Calculations on an In atom (bonded to 5 O; to 6 O without the defect; 2.71 Å from the defect) at an O vacancy holding two H (charge +2; as one H on metal and a hydroxyl; the missing O was bonded to 1 In, 1 Ga and 2 Zn; nearest metals Ga at 1.8 Å, Zn at 2.1 Å, In at 2.3 Å, Zn at 2.5 Å and Zn at 3.3 Å) in a-InGaZnO4 obtained at a quenching rate of 270 K ps⁻¹ with HSE06 on r2SCAN geometries (remark: such values missed their lab check, which had only other elements; a learned potential made the glass) yield a ¹¹⁵In quadrupolar coupling constant C_Q of 340 MHz.